compound  symmetry  case  theory  remark  surface formation energy [J/m2]  observed
scheelite-type RbTcO4 (001) surface  I41/a  9.8 Å slab  DFT (LDA)  doubtful: it includes the strain energy of another functional's geometry  0.22  -
LiMg2Pt (110) surface  Fm-3m  9.0 Å slab  DFT-PBE  doubtful: it includes the strain energy of another functional's geometry  1.05  -
Heusler LuCu2In (110) surface  Fm-3m  7.0 Å slab  DFT-PBE  -  1.20  -
AlInCO (11-20) surface  P3m1  8.7 Å slab  MACE-MPA-0 (machine-learned potential)  -  0.03  -
CrNiTe2 (010) surface  Imm2  11.4 Å slab  DFT-PBE  -  0.65  -
TiMo5 (101) surface  P4/mmm  6.0 Å slab  DFT (LDA)  doubtful: it includes the strain energy of another functional's geometry  3.67  -
Li2O (111) surface  Fm-3m  5.3 Å slab  MS2  doubtful: it includes the strain energy of another functional's geometry  0.60  -
orthorhombic LiInSe2 (010) surface  -  4.3 Å slab  r2SCAN+rVV10  doubtful: it includes the strain energy of another functional's geometry  0.47  -
HfCuGe (001) surface  I4/mmm  20.0 Å slab  DFT-PBE  doubtful: it includes the strain energy of another functional's geometry  1.71  -
orthorhombic SrCuO2 (001) surface  -  4.0 Å slab  MACE-MPA-0 (machine-learned potential)  -  0.82  -
Pd  Fm-3m  (111) surface, 6.8 Å film  PW91  doubtful: it includes the strain energy of another functional's geometry  1.35  Pd (fcc, Fm-3m): mean surface energy 2.1 J/m²
PtPdNi2Si2  P3m1  (11-20) surface, 3.9 Å film  DFT (LDA)  -  1.80  -